DFT results

α-cristobalite SiO2(101) with a single-silanol density of 4.9 nm⁻², band of the C-H stretch of CH bonded to two C and Hf (8 modes per cell) at the reacting site after the step O-H* + Hf(MeCp)2Me(OMe) → O-Hf(MeCp)2(OMe)* + CH4, cell area 1.6 nm²; PBEsol (remark: such values missed their lab check in r2SCAN+rVV10; the product may have lower forms); intensity-weighted average harmonic wavenumber: 3135 1/cm
amorphous InGaZnO4, O atom (bonded to 1 In, 1 Ga and 1 Zn; 3.90 Å from the defect) at interstitial H (charge +1; as a hydroxyl; nearest metals Ga at 2.3 Å, In at 2.7 Å, In at 2.8 Å, Ga at 2.8 Å and In at 3.0 Å); r²SCAN (remark: not checked against measurements; a learned potential made the glass; without the cell's charged background, about 0.2 eV higher per unit of positive charge; with the core hole its sign may differ); initial-state oxygen 1s core-electron binding energy minus its mean value in the film without defects: 0.16 eV; O 1s BE shift (initial state only, same atom, defective minus pristine): 0.16 eV